First-principles data

HSE06-D3(BJ)//r²SCAN+rVV10 gives the etch step HBr(g) → Br (on 2 Zn) + H (on 1 O) (HBr splitting its H-Br bond, starting over In and O) on a-InGaZnO4 surface, no adsorbates (1.16 nm² cell) (remark: not checked against measurements; one patch of a glass that a learned potential made) a reaction energy (from the separated reactants to the product) of -2.88 eV.

r²SCAN+rVV10 gives individual W atom on free-standing graphene with a pore-6 defect (six atoms of one ring removed), its 6 edge atoms each decorated with a single H (at the transition state for passing through) a deformation energy of the sheet of 3.34 eV.